Calculated properties

## AlN (0001) face with adsorbed fluorine (F/top-layer Al atomic ratio = 0.75), surface Al atom (bonded to 3 N, and to O of the adsorbate; 1.7 Å below the adsorbate-free surface's top heavy atom) beside intact adsorbed MeOH, at a coverage of 1.00/nm²
r2SCAN ΔSCF on r2SCAN+rVV10 geometries results
remark: its lab check passed, but had no case like this; the slab has an unscreened polarization field; the slab's own field lowers the top's lines by roughly 0.55 eV against the substrate's; a bond of the surface opens
Al 2p3/2 core-level shift with respect to the substrate line: 0.34 eV
initial-state component of the Al 2p3/2 binding energy shift with respect to the substrate line: 0.06 eV